DFT results

the aqueous conversion of [In(C2H3N3)(OH)(H2O)4]²⁺ (octahedral, singlet, ligand bound by 1 ring N, protonated at ring N) to [In(C2H2N3)(H2O)6]²⁺ (pentagonal bipyramidal, singlet, ligand bound by 1 ring N), balanced by liquid water; ligand, in any protonation state: 1,2,3-triazole by PBE0-D3(BJ)/SMD//B3LYP-D4 with no outer waters (remark: not checked against measurements) -> standard Gibbs energy change (ΔG°, 25 °C) 29.0 kJ/mol
aqueous cleavage of the Ge-S bond of Ge(OH)3-SGeH3 (a cluster model of sulfur-passivated germanium) by F⁻, associative pathway, 3 additional explicit waters, etchant concentration 1 mol/L by ωB97M-V/SMD//B3LYP-D4 (remark: this method missed its lab check) -> gas-phase electronic energy term in the Gibbs free energy barrier ΔG‡ at 25 °C -153.8 kJ/mol, continuum solvation component of the Gibbs free energy barrier at 25 °C 124.2 kJ/mol, zero-point energy contribution to the Gibbs free energy of activation at 25 °C 14.3 kJ/mol, thermal enthalpy contribution to the Gibbs free energy of activation at 25 °C -5.8 kJ/mol, entropic component of the activation free energy (−TΔS, 25 °C) 68.0 kJ/mol
a-Si3N4 with 4.3 NH2/nm² and 4.3 NH/nm², reaction N-H* + Ru(tmm)(CO)3 → N-Ru(CO)3(tmm·H)* (Ru(tmm)(CO)3 = tricarbonyl(trimethylenemethane)ruthenium) at a full inhibitor layer of pivalic acid (bound by tBuCOOH + NH2* → C5H9O2* + NH3; 3.4 per nm²), less one molecule per cell,, lateral cell area 1.16 nm², under 10 Pa of gas by transition-state theory on HSE06-D3(BJ)//r2SCAN+rVV10 (remark: not checked against measurements; from a constrained structure, not a true saddle; its edge-sharing tetrahedra may be unusually reactive; one patch of a glass that a learned potential made; the product can fall back, so it assumes a further step that takes 1 s; the slab has a lower form; with estimated vibrations) -> log10 of the site-normalized net reaction rate in s⁻¹ at 150 °C, with competing channels neglected -28.3, log10 of the site-normalized net reaction rate in s⁻¹ at 250 °C, with competing channels neglected -25.5, log10 of the site-normalized net reaction rate in s⁻¹ at 350 °C, with competing channels neglected -23.6
Ag_4 cluster on TiN(111) with NH at 100% of the next-layer N sites, unreacted on the surface by DFT-PBEsol (remark: the same calculation in r2SCAN+rVV10 missed its lab check; a larger cell may hold a lower, longer shape; an idealized termination) -> energy of the heaped or upright form less the flat-lying form -0.37 eV
gas-phase oxidative addition of SiH4 to IrCl(CO)2 to form IrH(SiH3)Cl(CO)2 by r2SCAN-D4//ωB97X-D3(BJ) (remark: the same calculation in ωB97M-V missed its lab check on transition metals' reaction enthalpies) -> ΔHr(T = 298 K) -103.0 kJ/mol
Ga_Cu defect 1.8 Å below the Cu(100) surface by BEEF-vdW on rescaled rev-vdW-DF2 geometries (remark: the same calculation in rev-vdW-DF2 missed its lab check on pure metals) -> energy change on replacing one copper atom with gallium drawn from gaseous GaH3 less 3/2 H2, the removed atom going to solid copper -1.61 eV, segregation energy relative to the equivalent site 5.4 Å below the surface (negative if this site is favored) 0.11 eV
ceria (cerium(IV) oxide) (space group Fm-3m), Ce-site Al (AlCe), using elemental reference phases for the atomic chemical potentials by DFT-HSE06 (remark: a hybrid suits this metal reservoir poorly; not checked against measurements) -> formation energy with the Fermi level at midgap 6.06 eV, thermodynamically stable charge state at EF = E_VBM + Eg/2 -1 e, ΔEf(q = +3) with the Fermi energy at the VBM 2.11 eV, ΔEf(q = +2) with the Fermi energy at the VBM 3.02 eV, ΔEf(q = +1) with the Fermi energy at the VBM 4.35 eV, ΔEf(q = -1) with the Fermi energy at the VBM 7.88 eV
Hf-site Ta in free-standing 1T-HfSe2 single layer by r2SCAN+rVV10 with spin–orbit coupling (remark: depends on the cell's size; such values missed their lab check) -> trap level Et − Ev (2-/-) 1.13 eV, trap depth Ec − Et (2-/-) -0.35 eV, vacuum-referenced (-1/-2) charge transition level -4.58 eV
amorphous oxide of In and Ga in the atomic ratio 1:2, In atom (bonded to 5 O at 2.07 to 2.21 Å), quenched structure 2, no defects by r2SCAN with semicore states (remark: such values missed their lab check, which had only other elements; a learned potential made the glass) -> ¹¹⁵In nuclear quadrupole coupling constant (C_Q) -208 MHz
bare monoclinic HfO2(001), F atom (in F5W; bonded to W, and to 2 Hf of the surface) of reacted WF6 (split into F5OW (with O from the slab, on Hf) and F (on Hf)), coverage 0.95 per nm² by PBEsol ΔSCF on r2SCAN+rVV10 geometries (remark: its lab check passed, but had no case like this; the surface is metastable, as it has a lower form; other products may be lower) -> F 1s core ionization energy (relative to the vacuum level of the surface with no adsorbate, calibrated using one experimental peak) 692.38 eV
bare Mo(110) versus amorphous SiO2 with 4.1 OH per nm², initial uptake of MoCl5 after the inhibitor HCOOH (100 Pa; a layer with a one-molecule gap in each cell wherever it stays), precursor at 10 Pa by transition-state theory on optB88-vdW//r2SCAN+rVV10 (no better than guessing on published processes) (remark: r2SCAN+rVV10 missed its lab check on sticking probabilities; first steps on ideal surfaces, not a film's selectivity; one patch of a glass that a learned potential made; the limits are for a further step that takes 1 s or no time; the slab has a lower form; this approach missed its lab check on selectivity; uptake on SiO2 may be too low) -> lower limit of the common logarithm of the Mo(110)-to-SiO2 uptake-rate ratio at 250 °C 6.8, upper limit of log10 of the uptake rate on Mo(110) over that on SiO2 at 250 °C 11.6
gaseous Ga(OH)2, name: dihydroxogallium by ωB97M-V//ωB97X-D3(BJ) -> Ga 4s component of the MO hosting the attached electron after geometry relaxation of the anion 46 %, O 2p component of the MO hosting the attached electron after geometry relaxation of the anion 25 %, Ga 4p component of the MO hosting the attached electron after geometry relaxation of the anion 19 %, contribution from outside the free atoms' occupied shells to the extra electron's orbital in the optimised anion 7 %, rms radius of the added electron's orbital at the anion equilibrium geometry 1.9 Å